PET-OMat-S (machine-learned potential) predicts that NiW2Fe2 (Cmmm) has a formation energy of 0.11 eV/atom.
DFT (LDA) predicts that the (11-20) surface of Al2GaP3 (P3m1) (slab thickness = 5.8 Å) has an ionization potential of 5.74 eV.
DFT-PBEsol gives an indium-for-gallium substitution (In(Ga)) (site 2 of 3) in AlGa3N4 (Pm) (substitution level 1/12) a lattice constant a of 5.181 Å, a lattice constant b of 3.186 Å, a lattice constant c of 5.515 Å, a mean distance from the doped site to its 4 nearest neighbours of 2.109 Å and a change in volume per atom of 1.965 %.
LAK predicts that AlGaIn3P5 (R3m) has a hole mass (harmonic mean over directions) of 0.282 m_e.
DFT-PBE gives the (11-20) surface of Al2AsP (P3m1) (slab thickness = 9.9 Å) an electron affinity of 3.89 eV.
DFT-PBEsol predicts that Rb2N2O3Se3 (Pm) (remark: doubtful) has a hole mass (harmonic mean over directions) of 2.193 m_e.
DFT-PBE gives the (11-20) surface of ZnScInO4 (R3m) (slab thickness = 3.4 Å) (remark: doubtful: it includes the strain energy of another functional's geometry) a surface energy of 0.94 J/m2.
HSE06@PBE gives a two-dimensional structure of GeBiSbTe4 (P21/m) (2 monolayers) an electron affinity of 4.01 eV.